First-principles data

amorphous form of InGaZnO4, O atom (neighbours Ga at 1.92 Å (which has 4 O), Ga at 1.94 Å (4 O), Zn at 1.99 Å (5 O), In at 2.28 Å (6 O); 2.47 Å from the defect) at an O vacancy (charge +2; the missing O was bonded to 2 In and 1 Ga; nearest metals Ga at 2.4 Å, In at 2.5 Å, In at 2.5 Å, Ga at 3.0 Å and Zn at 3.1 Å) by r2SCAN with a full core hole (remark: such values missed their lab check; a learned potential made the glass) => shift of the onset of the O K-edge absorption (relative to the same atom without the defect) -0.26 eV, shift of the centroid of the O K-edge absorption (relative to the same atom without the defect) 0.15 eV